1. C$_{3}$H$_{3}$BrO$_{2}$ (space group Cmc2$_{1}$), at p = 4 GPa: rVV10 computed smallest direct gap 2.588 eV